crystal, symmetry, system, theory, remark, defect formation energy [eV]
tetragonal ordered CdS0.5Se0.5, "P-4m2, no. 115", "neutral antisite selenium on the cadmium sublattice (SeCd), 32-atom cell, chemical potentials of the pure elements", r2SCAN meta-GGA, -, 3.25
hexagonal LiHg3, "P6_3/mmc, no. 194", "neutral hydrogen in an interstitial position (H_i), 24-atom supercell at +1.2% equibiaxial strain parallel to (0001), Hg-rich growth conditions", r2SCAN meta-GGA, -, 1.46
orthorhombic ordered ZnS0.25Se0.25Te0.5, "Amm2, no. 38", "neutral zinc monovacancy (VZn) (next to 2 S and 2 Te), 32-atom cell, chemical potentials of the pure elements", DFT-LDA, doubtful: it includes the strain energy of another functional's geometry, 2.38
Ta3Sb, Pm-3n, "neutral Ta vacancy, 32-atom cell, Sb-rich", DFT (PBE), -, 2.14
orthorhombic Nb2MoSi6, "C222, no. 21", "neutral molybdenum monovacancy (VMo), 36-atom cell, chemical potentials of the pure elements", rSCAN, doubtful: it includes the strain energy of another functional's geometry, 3.66
tetragonal HfTaNbC3, "I4mm, no. 107", "neutral antisite tantalum on the hafnium sublattice (TaHf), 30-atom cell, chemical potentials of the pure elements", DFT (PBEsol), -, 0.54
tetragonal CuO, "P4_2/mmc, no. 131", "neutral copper monovacancy (VCu), Cu-rich limit, 32-atom supercell", PET-OMAD-S (machine-learned potential), -, 1.40
rhombohedral CaCN2, "R-3m, no. 166", "neutral copper in an interstitial position (Cu_i), 32-atom cell, chemical potentials of the pure elements", AM05, doubtful: it includes the strain energy of another functional's geometry, 3.66